First-principles data

According to rev-vdW-DF2, WOI3 adsorbed on W(110) (remark: some starts fell apart, so it may be short-lived) has a shortest bond from adsorbate W to surface W of 2.49 Å, a minimum bond length from adsorbed-species iodine to surface tungsten of 2.79 Å, a minimum bond length from adsorbed-species oxygen to surface tungsten of 1.95 Å, a longest W–I bond in the adsorbed species of 3.02 Å and a d_W–O of the adsorbed species of 1.91 Å.